Simulation summary

| formula | space group | case | theory | remark | result |
|---|---|---|---|---|---|
| In4Ga3N7 | I-4m2 | - | r2SCANh | - | calculated widest gap near the Fermi level 1.134 eV; calculated gap between filled and empty levels 1.134 eV |
| NaLiTiCrSe4 | P2/m, #10 | - | HSE06 hybrid DFT | - | net magnetic moment 0.50 μB per atom |
| MgInAl | I4mm, #107 | neutral Al_Mg center, 27 atoms/cell | HISS | - | density of states within about 0.4 eV of the Fermi level 0.393 states/eV per atom |
| Sc3Ir2In3 | P-62m, #189 | (10-10) surface, slab thickness = 12.8 Å | r2SCAN meta-GGA | doubtful | density of states within about 0.2 eV of the Fermi level 0.617 states/eV per atom |
| HgZn2Te3 | Pm, #6 | neutral Va_Zn center (site 4 of 4), 24 atoms/cell | HSE06 hybrid DFT | - | calculated widest gap near the Fermi level 1.181 eV; calculated gap between filled and empty levels 0.000 eV |
| YCoAl2 | - | (001)-oriented film, about 14 Å thick, with gallium in place of the outermost aluminum | DFT (PBEsol) | - | work function 4.22 eV |
| Au6Cu5 | Immm, #71 | Zn_Au center (next to 5 Au and 6 Cu), on 1 of 18 sublattice sites | DFT (PBEsol) | - | density of states within about 0.4 eV of the Fermi level 0.290 states/eV per atom |
| Zr6MoAg | C2/m, #12 | (100) surface, slab thickness = 7.0 Å | DFT (PBEsol) | - | density of states within about 0.2 eV of the Fermi level 1.219 states/eV per atom |